r²SCAN predicts that the (001) face of As1 B2 P1 in I-42d, no. 122 has a surface energy of 2.02 J/m².

r2SCAN+rVV10 gives the (01-13) surface of W2TeS3 in P3m1 (remark: may be polar) a surface energy of 1.06 J/m².

r²SCAN predicts that the (111) face of Ga2 Mg1 N4 Sn1 in I-42m, no. 121 (remark: may be polar) has a surface energy of 2.25 J/m².

r²SCAN predicts that the (10-13) face of Ag1 Zn1 Zr1 in P63/mmc, no. 194 has a surface energy of 1.49 J/m².

r²SCAN gives the (100) surface of SrAu2Al2 in P4/nmm a surface energy of 1.00 J/m².

r²SCAN predicts that the (010) face of Mg1 O6 V2 in P-1, no. 2 has a surface energy of 0.51 J/m².

r²SCAN predicts that the (130) surface of Y4TaN5 in I4 has a surface energy of 1.20 J/m².

r²SCAN predicts that the (312) face of In1 Th2 in I4/mcm, no. 140 has a surface energy of 1.16 J/m².

r²SCAN gives the (021) face of Ge5 Ni3 Pr2 in Ibam, no. 72 (no spin) a surface energy of 1.15 J/m².

r²SCAN gives the (110) face of As2 Rb2 Si1 in Ibam, no. 72 a surface energy of 0.20 J/m².

r²SCAN predicts that the (11-20) face of Ba2 O6 Sr1 Te1 in R-3, no. 148 has a surface energy of 1.13 J/m².

r²SCAN predicts that the (110) face of Cd1 Sn1 Te4 Tl2 in I-42m, no. 121 has a surface energy of 0.16 J/m².

r²SCAN predicts that the (100) face of Al9 Na2 Pt3 in Cmcm, no. 63 has a surface energy of 1.11 J/m².

r²SCAN gives the (11-22) surface of BaPbTeO6 in P312 a surface energy of 0.79 J/m².

r²SCAN predicts that the (111) face of O4 V1 Zr1 in P2/c, no. 13 has a surface energy of 1.25 J/m².

r²SCAN predicts that the (011) face of Mo3 Si3 W2 in Ibam, no. 72 has a surface energy of 2.40 J/m².